Calculated properties

HSE06 hybrid DFT run on AuZn3 (No. 25) finished: theoretical band gap = 0.0 eV [lab value: AuZn3 (primitive cubic, Pm-3n): band gap 0 eV (a metal, no gap)]
DSH run on UBi2O6 (No. 164), (0001) in-plane biaxial strain of +0.5% finished: theoretical band gap = 3.3 eV
HSE06+D3(BJ) run on C6N6O3 (No. 4), (001) in-plane biaxial strain of +0.75% finished: theoretical band gap = 3.8 eV
GW (G0W0@PBEsol) run on Ge2Bi2Se5, atomically thin sheet finished: theoretical band gap = 0.9 eV